α-cristobalite SiO2(101) with 4.9 single silanols per nm², after adsorbing 4.9 HF per nm², 1.63 nm² cell; r2SCAN+rVV10 (remark: from a provisional projection); mean ICOHP of the intact Si–O back bonds before modification, for surface Si bonded to 1 F of the added atoms: -8.98 eV; ⟨ICOHP⟩ of intact Si–O backbonds, after modification, surface Si with 1 added F: -9.15 eV
HBr-adsorbed β-Ga2O3(010) (rearranged, initially clean, 0.7 molecules/nm²), 1.37 nm² cell; r2SCAN+rVV10 (remark: from a provisional projection); mean ICOHP of the intact Ga–O back bonds before modification, for surface Ga bonded to 1 Br of the added atoms: -5.59 eV; ⟨ICOHP⟩ of intact Ga–O backbonds, after modification, surface Ga with 1 added Br: -4.31 eV
rearranged OH-terminated amorphous InGaZnO4 after adsorption of 5.2 HCl/nm², 1.16 nm² cell; r2SCAN+rVV10 (remark: a rebuilt layer, which a real surface needn't reach; from a provisional projection; one patch of a glass that a learned potential made); mean ICOHP of the intact Ga–O back bonds before modification, for surface Ga bonded to 1 Cl of the added atoms: -5.99 eV; ⟨ICOHP⟩ of intact Ga–O backbonds, after modification, surface Ga with 1 added Cl: -5.41 eV
hydroxylated monoclinic ZrO2(-111), with 4.5 bridging OH per nm², after replacing 0.8 OH per nm² by Br, 1.33 nm² cell; r2SCAN+rVV10 (remark: from a provisional projection); mean ICOHP of the intact Zr–O back bonds before modification, for surface Zr bonded to 1 Br of the added atoms: -3.87 eV; ⟨ICOHP⟩ of intact Zr–O backbonds, after modification, surface Zr with 1 added Br: -4.02 eV
otherwise bare In2O3(111) slab in the bixbyite structure carrying 3.4 adsorbed HF per nm², 1.78 nm² cell; r2SCAN+rVV10 (remark: a rebuilt layer, which a real surface needn't reach; from a provisional projection); mean ICOHP of the intact In–O back bonds before modification, for surface In bonded to 1 F of the added atoms: -3.75 eV; ⟨ICOHP⟩ of intact In–O backbonds, after modification, surface In with 1 added F: -3.50 eV
S-substituted monoclinic HfO2(-111) (0.8 O/nm² replaced, initially bare surface), 1.31 nm² cell; r2SCAN+rVV10 (remark: from a provisional projection); mean ICOHP of the intact Hf–O back bonds before modification, for surface Hf bonded to 1 S of the added atoms: -4.87 eV; ⟨ICOHP⟩ of intact Hf–O backbonds, after modification, surface Hf with 1 added S: -4.94 eV
initially bare MgO(100), after adsorbing 8.5 HBr per nm², 1.41 nm² cell; r2SCAN+rVV10 (remark: a rebuilt layer, which a real surface needn't reach; from a provisional projection); mean ICOHP of the intact Mg–O back bonds before modification, for surface Mg bonded to 1 Br of the added atoms: -1.37 eV; ⟨ICOHP⟩ of intact Mg–O backbonds, after modification, surface Mg with 1 added Br: -1.29 eV
hydroxylated wurtzite ZnO(0001), with 5.6 bridging OH per nm², after replacing 1.8 OH per nm² by F, 1.08 nm² cell; r2SCAN+rVV10 (remark: from a provisional projection; the polar slab has an unscreened field); mean ICOHP of the intact Zn–O back bonds before modification, for surface Zn bonded to 1 F of the added atoms: -1.77 eV; ⟨ICOHP⟩ of intact Zn–O backbonds, after modification, surface Zn with 1 added F: -1.82 eV
α-Al2O3(0001) following HBr adsorption on the bare surface to θ = 10.2 nm⁻², 1.37 nm² cell; r2SCAN+rVV10 (remark: a rebuilt layer, which a real surface needn't reach; from a provisional projection); mean ICOHP of the intact Al–O back bonds before modification, for surface Al bonded to 1 Br of the added atoms: -5.02 eV; ⟨ICOHP⟩ of intact Al–O backbonds, after modification, surface Al with 1 added Br: -4.87 eV
OH-covered anatase TiO2(001) with 4.7 nm⁻² on-top OH, after one-for-one Cl-for-OH exchange of 1.6 OH nm⁻², 1.28 nm² cell; r2SCAN+rVV10 (remark: from a provisional projection); mean ICOHP of the intact Ti–O back bonds before modification, for surface Ti bonded to 1 Cl of the added atoms: -4.66 eV; ⟨ICOHP⟩ of intact Ti–O backbonds, after modification, surface Ti with 1 added Cl: -4.89 eV
fluorinated rutile SnO2(110) surface with 4.7 terminal and 4.7 bridging F atoms per nm², in which 1.6 O atoms per nm² are then each replaced by 2 F, 1.29 nm² cell; r2SCAN+rVV10 (remark: a rebuilt layer, which a real surface needn't reach; from a provisional projection; sensitive to the slab's thickness); mean ICOHP of the intact Sn–O back bonds before modification, for surface Sn bonded to 1 F of the added atoms: -4.52 eV; ⟨ICOHP⟩ of intact Sn–O backbonds, after modification, surface Sn with 1 added F: -4.68 eV